Simulation summary

Compound	Symmetry	Method	Electron mean free path λ at 300 K (r2SCAN) [nm]
PPoY2	R-3m	phonons alone in r2SCAN, at 300 K	6.9
Pd2AuIn	I4/mmm	phonons alone in r2SCAN, at 300 K	29.4
BaAl4	I4/mmm	phonons alone in r2SCAN, at 300 K	11.5
PtTl2	I4/mcm	phonons alone in r2SCAN, at 300 K	5.1
Be2CoNi	Fm-3m	phonons alone in r2SCAN, at 300 K	26.0
Ca3HgN	Pm-3m	phonons alone in r2SCAN, at 300 K	7.8
As3Be2Mg2	R-3m	phonons alone in r2SCAN, at 300 K	6.1
IrLi3Pd2	P-6m2	phonons alone in r2SCAN, at 300 K	23.2
AlLiMgPt	F-43m	phonons alone in r2SCAN, at 300 K	15.8
CaSnAs	P4/nmm	phonons alone in r2SCAN, at 300 K	8.2
LaRh3B	Pm-3m	phonons alone in r2SCAN, at 300 K	8.6
HK3	P-3m1	phonons alone in r2SCAN, at 300 K	30.8